Q: What does r²SCAN+rVV10 give for IrB (space group P63/mmc)?
A: The V/N is 10 Å3/atom.

Task: estimate the PBEsol result for antiperovskite La3AlC.
Answer: V/N 27 Å3/atom

Q: What does HSE06 give for Ba2AuAl2 (space group R-3m, #166)?
A: The V/N is 36 Å3/atom.

Q: What does PET-OMat-S (machine-learned potential) give for Zr2TaNbGe2 (space group Immm, #71) (+1.5% biaxial strain in the (001) plane)?
A: The V/N is 19 Å3/atom.

Q: What does PET-OMat-S (machine-learned potential) give for In2AlPSb2 (space group Cm, #8) (at 1 GPa)?
A: The V/N is 30 Å3/atom.

Q: What does PBEsol give for Ca3Lu4O9 (space group R32)?
A: The V/N is 14 Å3/atom.

Q: What does PET-OMAD-S (machine-learned potential) give for Cs2KInBrCl3 (space group Pm, #6)?
A: The V/N is 37 Å3/atom.

Task: estimate the r²SCAN-L result for LaPdSi (space group P-6m2).
Answer: V/N 23 Å3/atom

Q: What does PBEsol give for ScGaAl2N4 (space group P4mm) (at 6 GPa)?
A: The V/N is 9 Å3/atom.

Task: estimate the SevenNet-0 (machine-learned potential) result for SrPbSn2O6 (space group R3, #146) (+0.8% uniaxial strain along [0001]).
Answer: V/N 16 Å3/atom

Task: estimate the MACE-MPA-0+D3(BJ) (machine-learned potential) result for RbBe4As3 (space group P4/mmm, #123).
Answer: V/N 17 Å3/atom

Task: estimate the BLYP result for Cu2CdSnSe2S2 (space group Fmm2, #42).
Answer: V/N 26 Å3/atom